compound & space group & system & method & remark & result & experiment \\
\hline
BCCoSc & No. 25 & 1 + 1 superlattice & PBEsol & - & formation energy -0.36 eV per atom & - \\
GeSnC & I41md & - & r2SCAN & doubtful: it includes the strain energy of another functional's geometry & formation energy 0.79 eV per atom & - \\
Ta2Nb2Mn3Fe & Pmm2 & 2 + 2 superlattice & SCAN+rVV10 & - & calculated energy gap 0.00 eV & - \\
Se2Ti & No. 227 & - & r2SCAN & - & optical reflectivity at a wavelength of 589 nm 34.33 %; refractive index at 589 nm 2.383; k at 589 nm 1.752; refractive index at 193 nm 0.717; k at 193 nm 1.497 & Se2Ti (P-3m1): refractive index 5.92 \\
MgSe2Sn & No. 123 & 1 + 1 superlattice & EV93 & - & density of states within about 0.4 eV of the Fermi energy 0.094 states/eV per atom & - \\
AlCo4GaNb2 & No. 129 & 2 + 2 superlattice & PBEsol & - & V/N 12.7 Å³ per atom & - \\
Cd2S2SeTeZn2 & No. 81 & 2 + 2 superlattice & PBEsol & - & calculated energy gap 0.97 eV & - \\
CuNb5 & No. 65 & - & LDA & - & density of states within about 0.4 eV of the Fermi energy 1.040 states/eV per atom & - \\